Computed values

* monoclinic AsBa<sub>4</sub>BiPb<sub>2</sub>Sb<sub>2</sub> in Pm, no. 6: r²SCAN average distance from the Pb site to its first coordination shell 3.398 Å
* monoclinic GaIn<sub>2</sub>Pb<sub>3</sub>Sr<sub>2</sub>Zn<sub>2</sub> in C2, no. 5: r²SCAN average distance from the Pb site to its first coordination shell 3.108 Å